{"formula": "YHfIrO6", "sg": "P-31c, #163", "xc": "r²SCAN", "volume [Å³ per atom]": 13.0}
{"formula": "Gd2GeI2", "sg": "P-3m1, #164", "xc": "r²SCAN+rVV10", "largest spin moment within a sphere [μB]": 7.06}
{"formula": "KNaMgCl4", "sg": "P21/m, #11", "xc": "r²SCAN+rVV10", "distance to the next valence band [eV]": 0.02}
{"formula": "Sc(OH)I2·5H2O", "sg": "P-1, #2", "xc": "r²SCAN+rVV10", "elastic constant (C24) [GPa]": -3.4, "elastic constant (C25) [GPa]": -5.3, "elastic constant (C26) [GPa]": 2.5, "elastic constant (C34) [GPa]": -2.3, "elastic constant (C35) [GPa]": -4.4, "elastic constant (C36) [GPa]": 4.4}
{"formula": "TaPdPt2", "sg": "Pmmn, #59", "xc": "r²SCAN", "states at Fermi level with spin-orbit coupling [per eV per atom]": 0.42}
{"formula": "TaV5", "sg": "P63/mmc, #194", "xc": "r²SCAN", "states at the Fermi level [per eV per atom]": 1.11}
{"formula": "Ga3Sn5", "sg": "Cmmm, #65", "xc": "r²SCAN", "width of hyperbolic range [eV]": 0.00, "mean interband ε2 from 800 to 2500 nm": 34}
{"formula": "SmRu3B2", "sg": "P6/mmm, #191", "xc": "r²SCAN", "bulk modulus [GPa]": 233}
{"formula": "Be2Am2GeO7", "sg": "P-421m, #113", "xc": "r²SCAN shifted to the HSE06 gap", "refractive index at 589 nm (across c)": 2.03, "refractive index at 589 nm (along c)": 1.90}
{"formula": "BaHoAgSe2S", "sg": "Cmcm, #63", "xc": "r²SCAN+rVV10 shifted to the HSE06 gap", "refractive index at long wavelengths": 2.53, "electronic permittivity": 6.38, "refractive index at 589 nm": 2.70, "birefringence at long wavelengths": 0.054, "birefringence at 589 nm": 0.075, "onset of direct absorption at 1 per μm [eV]": 2.67}
{"formula": "Ca9Ga10Nb2Si6O42", "sg": "P1, #1", "xc": "r²SCAN", "mean Bader charge (Ca) [e]": 1.66, "mean Bader charge (Ga) [e]": 1.98, "mean Bader charge (Nb) [e]": 2.89, "mean Bader charge (Si) [e]": 3.30, "mean Bader charge (O) [e]": -1.44}
{"formula": "YAs3S6", "sg": "P21/m, #11", "xc": "r²SCAN+rVV10", "electron mass (along b) [m_e]": 0.18, "electron mass (at 17° from the normal to the ab plane) [m_e]": 1.4, "electron mass (at 17° from a) [m_e]": 5.8}
{"formula": "AuRh2Se4", "sg": "Fd-3m, #227", "xc": "r²SCAN", "interband ε2 (3 eV)": 12, "interband ε2 (5 eV)": 6.2}
{"formula": "InSn3", "sg": "P-6m2, #187", "xc": "r²SCAN", "resistivity times mean free path along worst axis [×10⁻¹⁶ Ω m²]": 9.04}
{"formula": "Hf2BSb", "sg": "P63/mmc", "xc": "r²SCAN", "plasma frequency [eV]": 4.72, "rms Fermi velocity [×10⁵ m/s]": 6.00, "resistivity times mean free path [×10⁻¹⁶ Ω m²]": 14.0, "lowest plasma frequency [eV]": 4.69, "highest plasma frequency [eV]": 4.78, "resistivity times mean free path along best axis [×10⁻¹⁶ Ω m²]": 11.8}
{"formula": "PaVCo2H6", "sg": "R-3m, #166", "xc": "r²SCAN", "interband ε2 (3 eV)": 15, "interband ε2 (5 eV)": 7.3}